{"formula": "amorphous form of InGaZnO4", "case": "O atom (bonded to 2 In and 2 Zn; 3.25 Å from the defect) at an O vacancy (charge 0; the missing O was bonded to 1 In, 1 Ga and 1 Zn; nearest metals Zn at 1.7 Å, Ga at 1.7 Å, In at 2.5 Å, Ga at 2.6 Å and In at 2.9 Å)", "xc": "LAK on r2SCAN geometries", "remark": "such values missed their lab check; a learned potential made the glass; includes a lasting rearrangement of the glass", "¹⁷O quadrupolar coupling constant C_Q [MHz]": 1.32}
{"formula": "amorphous In-Ga-Zn-O (In:Ga:Zn = 2:1:1)", "case": "O atom (bonded to 1 In, 1 Ga and 1 Zn at 1.83 to 2.13 Å), non-defective cell, melt-quench realization 2", "xc": "r2SCAN meta-GGA", "remark": "such values missed their lab check; a learned potential made the glass", "¹⁷O quadrupolar coupling constant C_Q [MHz]": 4.99, "asymmetry parameter of the nuclear quadrupole interaction": 0.17}
{"formula": "amorphous In-Ga-Zn-O (In:Ga:Zn = 2:3:1)", "case": "O atom (bonded to 1 In and 2 Ga at 1.82 to 2.18 Å), non-defective cell, melt-quench realization 2", "xc": "LAK on r2SCAN geometries", "remark": "such values missed their lab check; a learned potential made the glass", "¹⁷O quadrupolar coupling constant C_Q [MHz]": 4.72}
{"formula": "amorphous InGaO_x (In/Ga = 1/1)", "case": "O atom (neighbours Ga at 1.93 Å (which has 5 O), In at 2.18 Å (6 O), In at 2.19 Å (7 O), In at 2.36 Å (6 O); 2.48 Å from the defect) at interstitial H (charge -1; as H on metal; nearest metals Ga at 1.7 Å, In at 2.0 Å, Ga at 2.7 Å, In at 3.3 Å and In at 3.3 Å)", "xc": "HSE06 on r2SCAN geometries", "remark": "such values missed their lab check; a learned potential made the glass; usually not the lowest form at this charge; the sign means little, as η is near 1", "¹⁷O quadrupolar coupling constant C_Q [MHz]": -1.73, "asymmetry parameter of the nuclear quadrupole interaction": 0.83}
{"formula": "amorphous In-Zn oxide (In:Zn = 1:1)", "case": "O atom (bonded to 3 In and 1 Zn at 2.04 to 2.41 Å), defect-free, quenched sample 4", "xc": "r2SCAN meta-GGA", "remark": "such values missed their lab check; a learned potential made the glass", "¹⁷O quadrupolar coupling constant C_Q [MHz]": -1.42, "asymmetry parameter of the nuclear quadrupole interaction": 0.69}
{"formula": "amorphous In-Ga-Zn-O (In:Ga:Zn = 4:2:3)", "case": "O atom (bonded to 3 In and 1 Zn; 3.09 Å from the defect) at an O vacancy (charge +2; the missing O was bonded to 2 In and 2 Ga; nearest metals Ga at 2.3 Å, In at 2.3 Å, Ga at 2.6 Å, In at 2.6 Å and In at 3.4 Å)", "xc": "LAK on r2SCAN geometries", "remark": "such values missed their lab check; a learned potential made the glass", "¹⁷O quadrupolar coupling constant C_Q [MHz]": 1.50}
{"formula": "amorphous Ga2O3", "case": "O atom (bonded to 3 Ga; 2.68 Å from the defect) (the lower in coupling of 2 such) at an O vacancy holding one H (charge -1; as H on metal; the missing O was bonded to 3 Ga; nearest metals Ga at 1.1 Å, Ga at 1.6 Å, Ga at 2.5 Å, Ga at 3.1 Å and Ga at 3.4 Å)", "xc": "HSE06 on r2SCAN geometries", "remark": "such values missed their lab check; a learned potential made the glass; metals trap two of the electrons, and in HSE06 such forms are almost never as stable as charge +1", "¹⁷O quadrupolar coupling constant C_Q [MHz]": -6.29}
{"formula": "amorphous In-Ga-Zn-O (In:Ga:Zn = 3:1:2)", "case": "O atom (bonded to 1 In, 1 Ga and 2 Zn at 1.89 to 2.34 Å), non-defective cell, melt-quench realization 7", "xc": "r2SCAN with semicore states", "remark": "such values missed their lab check; a learned potential made the glass; the sign means little, as η is near 1", "¹⁷O quadrupolar coupling constant C_Q [MHz]": 2.10}
{"formula": "amorphous form of In2O3", "case": "O atom (bonded to 3 In at 2.04 to 2.14 Å), non-defective cell, melt-quench realization 3", "xc": "r2SCAN with semicore states", "remark": "such values missed their lab check; a learned potential made the glass", "¹⁷O quadrupolar coupling constant C_Q [MHz]": 5.05}
{"formula": "amorphous GaZnO_x (Ga/Zn = 1/5)", "case": "O atom (bonded to 1 Ga and 3 Zn; 3.42 Å from the defect) at an O vacancy holding one H (charge +1; as H on metal; the missing O was bonded to 2 Ga and 1 Zn; nearest metals Ga at 1.7 Å, Zn at 1.8 Å, Ga at 3.0 Å, Zn at 3.5 Å and Zn at 3.5 Å)", "xc": "HSE06 on r2SCAN geometries", "remark": "such values missed their lab check; a learned potential made the glass; includes a lasting rearrangement of the glass", "¹⁷O quadrupolar coupling constant C_Q [MHz]": 2.88}
{"formula": "amorphous In-Ga-Zn-O (In:Ga:Zn = 1:3:6)", "case": "O atom (bonded to 1 Ga and 3 Zn; 2.61 Å from the defect) at interstitial H (charge -1; as H on metal; nearest metals Zn at 1.6 Å, Zn at 1.7 Å, Ga at 2.3 Å, Zn at 2.8 Å and In at 3.1 Å)", "xc": "r2SCAN meta-GGA", "remark": "such values missed their lab check; a learned potential made the glass; usually not the lowest form at this charge", "¹⁷O quadrupolar coupling constant C_Q [MHz]": 2.93, "asymmetry parameter of the nuclear quadrupole interaction": 0.72}
{"formula": "amorphous In-Ga-Zn-O (In:Ga:Zn = 2:1:3)", "case": "O atom (bonded to 1 Ga and 2 Zn; 2.84 Å from the defect) at an O vacancy (charge +2; the missing O was bonded to 1 In, 1 Ga and 2 Zn; nearest metals Zn at 2.1 Å, Zn at 2.2 Å, In at 2.4 Å, Ga at 2.5 Å and In at 3.0 Å)", "xc": "LAK on r2SCAN geometries", "remark": "such values missed their lab check; a learned potential made the glass", "¹⁷O quadrupolar coupling constant C_Q [MHz]": -2.78}